With LAK ΔSCF on r2SCAN geometries, we obtain for a Zn atom (neighbours O at 1.91, 1.96, 2.03 and 2.05 Å; nearest metal Zn at 2.80 Å) in amorphous Ga-Zn oxide (Ga:Zn = 1:1) (defect-free, quenched sample 7) (remark: not checked against measurements; a learned potential made the glass) a ΔEB(Zn 2p) with respect to the pristine-film Zn average of -0.09 eV.
With LAK ΔSCF on r2SCAN geometries, we obtain for a Zn atom (neighbours O at 1.85, 1.90, 2.03 and 2.31 Å; nearest metal Zn at 2.82 Å; 2.3 Å from the defect) at an O vacancy (charge +2; the missing O was bonded to 1 Ga and 2 Zn; nearest metals Zn at 2.3 Å, Zn at 2.6 Å, Ga at 2.9 Å, Zn at 3.1 Å and Zn at 3.1 Å) in amorphous gallium zinc oxide with an atomic Ga:Zn ratio of 1:2 (remark: not checked against measurements; a learned potential made the glass; without the cell's charged background, about 0.2 eV higher per unit of positive charge) a ΔEB(Zn 2p) with respect to the pristine-film Zn average of 0.58 eV.